a free-standing (111) film of 5 cation layers cut from polar orthorhombic (Pca21) HfO2, polar axis c, with 3 HCl taken up on each face per 45 Å² cell by one-shot HSE06 on r²SCAN+rVV10 orbitals and geometries (remark: not checked against measurements; sensitive to the arrangement of H) -> change in ionization potential relative to the bare film (from the bulk VBM, averaged over both surfaces) 0.65 eV
reaction Cu(hfac)2* → Cu(hfac)* + hfac* on Al-terminated θ-CuAl2(001) precovered with 1.6 CH3CH(CH2)CH3 per nm², 1.83 nm² cell, hfac: hexafluoroacetylacetonate by rev-vdW-DF2 (remark: this method missed its lab check on clean surfaces' barriers; the layer has a lower arrangement that the search missed; the saddle has no imaginary mode on a rigid slab; the surface itself rearranges) -> saddle-point energy with respect to the gaseous reactant -6.05 eV, transition-state energy relative to that on the clean surface, both referenced to the gas phase -0.25 eV
interstitial H close to the interface of Al<sub>2</sub>O<sub>3</sub> on the In-terminated (001) surface of InAs, 0.9 Å into the amorphous Al2O3 from interface 2, the lower cation-terminated (001) face of InAs against Al2O3, bonded to 1 O at charge +1, bonded to 1 Al at charge -1 by HSE06 (remark: one site in one model; its depth differs with its charge) -> net spin magnetic moment in charge state -1 0.00 μ_B, closest-neighbor bond length of the H atom, to Al, charge state -1 1.648 Å, intrinsic atomic orbital charge, H atom, q = -1 -0.28 e
amorphous In-Ga oxide (In:Ga = 1:2), O atom (neighbours Ga at 1.86 Å (which has 4 O), Ga at 1.86 Å (4 O), In at 2.19 Å (5 O); 3.72 Å from the defect) at an O vacancy (charge 0; the missing O was bonded to 1 In and 2 Ga; nearest metals Ga at 1.6 Å, In at 1.7 Å, Ga at 1.9 Å, Ga at 3.0 Å and Ga at 3.4 Å), 1 eV broadening, energy scale calibrated to ZnO's measured peak by LAK with a full core hole on r²SCAN geometries (remark: not checked against measurements; a learned potential made the glass) -> O K-edge absorption cross section at the 1st of 4 peaks 1.06 Mb, oxygen K-edge photoabsorption cross section at peak 2 of 4 0.97 Mb, maximum cross-section of the 3rd of 4 peaks in the O K-edge absorption spectrum 0.42 Mb, σ<sub>abs</sub> at the 4th of 4 O K-edge maxima 0.46 Mb
zinc-blende SiC, Ni<sub>Si</sub>, 3C polytype, charge 0, spin 1, about Cs symmetry, nucleus: Si with 4 C at 1.88 to 1.90 Å, 3.1 Å from the atom with the most spin, mean of 2 alike by r²SCAN on HSE06 geometries (remark: the isotropic part lacks core polarization) -> ²⁹Si a<sub>iso</sub> -6.46 MHz, anisotropic part b of the silicon-29 hyperfine interaction (where A∥ = a + 2b) -0.63 MHz
elementary step CH<sub>3</sub>OH* → CH<sub>3</sub>O* + H* on F-covered Ru(0001) with 11.8 preadsorbed F atoms per nm², 1.02 nm² surface supercell by optB88-vdW//rev-vdW-DF2 (remark: not checked against measurements) -> ΔE<sub>rxn</sub> (species adsorbed separately) 0.98 eV
a-Ga<sub>2</sub>O<sub>3</sub>, O atom (neighbours Ga at 1.84 Å (which has 4 O), Ga at 1.86 Å (4 O), Ga at 1.89 Å (4 O); 3.93 Å from the defect) at an O vacancy holding one H (charge 0; as H on metal; the missing O was bonded to 3 Ga; nearest metals Ga at 1.5 Å, Ga at 2.0 Å, Ga at 3.0 Å, Ga at 3.2 Å and Ga at 3.3 Å) by HSE06 on r²SCAN geometries (remark: a learned potential made the glass; this form is never the stable one in HSE06) -> spin-up minus spin-down s-electron count in the atomic PAW sphere 0.009 electrons, spin-up minus spin-down p occupancy of the atom's PAW sphere 0.068 electrons
α-Al<sub>2</sub>O<sub>3</sub>, Ag<sub>i</sub>, charge +2, spin 1/2, about Ci symmetry, nucleus: O with 4 Al at 1.92 to 2.10 Å and 1 Ag at 2.07 Å, 2.07 Å from the atom with the most spin, mean of 4 alike by DD-PBE0 on HSE06 geometries -> isotropic ¹⁷O HFCC -42.5 MHz, electron–nuclear dipolar coupling constant T for ¹⁷O (A∥ = A<sub>iso</sub> + 2T) -24.1 MHz, N↑ − N↓ in the atom's Voronoi cell 0.131 electrons
(101) face of α-cristobalite SiO<sub>2</sub> carrying 4.9 NH<sub>2</sub> per nm², etch step (*O)3Si(NH2) + HF(g) → (*O)2SiF(NH2) + *OH (HF breaking the Si-O back bond), 1.63 nm² supercell by rev-vdW-DF2//r²SCAN+rVV10 (remark: not checked against measurements; the surface is metastable, as it has a lower form) -> initial-state adsorption energy E<sub>ad</sub> (negative for binding) -0.65 eV, E<sub>rxn</sub> (product minus isolated reactants) 0.25 eV, E(product) − E(separated reactants) at the best site found -0.47 eV
HfSiO<sub>4</sub> (I4<sub>1</sub>/amd), Ti<sub>Hf</sub>-v<sub>O</sub>, charge -2, spin 1, about Cs symmetry, nucleus: O with 1 Si at 1.69 Å and 2 Hf at 2.14 to 2.22 Å, 3.97 Å from the atom with the most spin by r²SCAN on HSE06 geometries -> ¹⁷O quadrupole coupling constant -2.63 MHz, N↑ − N↓ in the atom's Voronoi cell 0.000 electrons
the gas-phase protolysis ZrCl4 + CH3CH2OH → Zr(CH3CH2O)Cl3 + HCl by CCSD(T)//ωB97X-D3(BJ) (remark: the same calculation in ωB97M-V missed its lab check on transition metals' reaction enthalpies) -> reaction enthalpy ΔH<sub>r</sub> (298 K) -14.2 kJ mol⁻¹
unmodified TiN (100) surface, ordered monolayer of the phosphonic acid C6H2F5O3P (R-PO(OH)2 → RPO3H* + ½ H2, R = pentafluorophenyl), 2-molecule cell, 3.74 molecules/nm² by r²SCAN+rVV10 on rev-vdW-DF2 geometries (remark: this kind of calculation missed its lab check; such changes were mostly too negative) -> WF shift vs. uncoated substrate 1.84 eV
indium phosphide (InP) (F-43m), ordered alloy formed by replacing 1 out of every 8 P atoms with Bi, electrically neutral F-43m cell of In<sub>8</sub>P<sub>7</sub>Bi, shear loading along [11-2] on (111), fully relaxed apart from the imposed shear by r2SCAN -> strain energy at 21% shear strain 70.3 meV atom⁻¹, strain energy at 22.8% shear strain 80.5 meV atom⁻¹, strain energy at 24.5% shear strain 91.0 meV atom⁻¹, strain energy at 26.2% shear strain 101.6 meV atom⁻¹, strain energy at 28% shear strain 112.1 meV atom⁻¹, strain energy at 31.5% shear strain 132.5 meV atom⁻¹
3C-GaP, As<sub>Ga</sub>, charge -1, spin 1/2, about C3v symmetry, nucleus: P with 4 Ga at 2.36 Å, 5.91 Å from the atom with the most spin, mean of 6 alike by HSE06 -> N↑ − N↓ in the atom's Voronoi cell 0.006 electrons, site-projected net spin of s character (PAW sphere) 0.001 electrons, site-projected net spin of p character (PAW sphere) 0.002 electrons
baddeleyite (ZrO<sub>2</sub>), N<sub>O</sub>-Si<sub>Zr</sub>, charge -1, at a 4-fold site of O, C1 symmetry, local vibrational mode: the highest of 3, mainly a stretch of O-Si by r2SCAN -> mode kinetic energy fraction on O at 1.65 Å from the defect's Si 0.59, kinetic energy distribution (KED) fraction for the Si atom in the defect 0.28
zirconium silicide (ZrSi<sub>2</sub>) (Cmcm), free-standing (010) slab, 0.99 nm thick,, atomic layers: 6, termination: Si on Zr (both faces), unrelaxed first interlayer spacing: 2.14 Å, temperature: 300 K, current direction: [100] by PBEsol on rescaled r²SCAN geometries (remark: not checked against measurements) -> ballistic conductance per unit width for a Fermi level shift of -0.2 eV 11.5 G₀/nm, ballistic conductance per unit width for a Fermi level shift of -0.1 eV 11.6 G₀/nm, ballistic conductance per unit width for a Fermi level shift of +0.1 eV 10.2 G₀/nm, ballistic conductance per unit width for a Fermi level shift of +0.2 eV 8.62 G₀/nm